First-principles data

WRe8C [P-6m2] by r2SCAN meta-GGA → density 20.11 g/cm³, energy above competing phases 79 meV/atom, cohesive energy 7.55 eV/atom, states at Fermi level 0.63 per eV per atom
K4Sr28Sn11Bi28 [P222] by r2SCAN+rVV10 → lattice thermal conductivity along a at 300 K by the Boltzmann equation in r2SCAN 0.33 W/(m K), lattice thermal conductivity along b at 300 K by the Boltzmann equation in r2SCAN 0.26 W/(m K), lattice thermal conductivity along c at 300 K by the Boltzmann equation in r2SCAN 0.27 W/(m K), free path beyond which half of the heat is carried at 300 K by the Boltzmann equation in r2SCAN 15.4 nm, mean lattice thermal conductivity with one isotope of each element at 300 K by the Boltzmann equation in r2SCAN 0.29 W/(m K), share of the heat-carrying phonons' scattering that is by four-phonon collisions at 300 K by the Boltzmann equation in r2SCAN 7.5 %